Computed values

When Ca$_{2}$BO$_{3}$F in R$\bar{3}$c is calculated with PBEsol, the B$_{0}$ is 56 GPa. We ran PET-OMat-S (machine-learned potential) on V$_{6}$WMn in Cmmm and found that its B$_{0}$ is 198 GPa. We ran PET-MAD-S 1.6 (machine-learned potential) on KMgIrCl$_{6}$ in P312 and found that its B$_{0}$ is 21 GPa. We ran PET-OMat-S (machine-learned potential) on Au2Ag2In in C2/c and found that its B$_{0}$ is 93 GPa. We ran MACE-MPA-0 (machine-learned potential) on Cu$_{2}$TiS$_{2}$Te in Imm2 and found that its B$_{0}$ is 54 GPa. We ran PBEsol on Rb$_{2}$TeCl$_{4}$I$_{2}$ in I4/m and found that its B$_{0}$ is 9 GPa. When WNbPt$_{2}$ in Cmmm is calculated with SevenNet-l3i5 (machine-learned potential), the B$_{0}$ is 267 GPa. When CaAl$_{2}$As$_{2}$ in P6$_{3}$/mmc (at the lattice parameters of CaTl$_{2}$As$_{2}$) is calculated with PET-OMat-S (machine-learned potential), the B$_{0}$ is 19 GPa. We ran SevenNet-l3i5 (machine-learned potential) on InAl3As3Sb in Amm2 and found that its B$_{0}$ is 58 GPa. We ran PET-MAD-S 1.6 (machine-learned potential) on CaTiH$_{6}$ in R$\bar{3}$m (remark: doubtful: the cell is unstable against strain in DFT) and found that its B$_{0}$ is 36 GPa. We ran r2SCAN on CoTe in I4/m and found that its B$_{0}$ is 98 GPa. When Ba$_{2}$NiI in P2$_{1}$/m is calculated with PET-OMat-S (machine-learned potential), the B$_{0}$ is 12 GPa. We ran PET-OMat-S (machine-learned potential) on LaPb$_{2}$BiO$_{6}$ in R$\bar{3}$ and found that its B$_{0}$ is 71 GPa. When Rh$_{6}$PdPt in Cmmm is calculated with MACE-MPA-0 (machine-learned potential), the B$_{0}$ is 253 GPa. We ran EAM (force field) on Al$_{5}$PtPd$_{2}$ in I4/mmm and found that its B$_{0}$ is 129 GPa. Measurements on ZrN (Fm-3m) find a bulk modulus of 248 GPa. We ran r2SCAN on rocksalt ZrN in Fm$\bar{3}$m (remark: doubtful) and found that its B$_{0}$ is 264 GPa.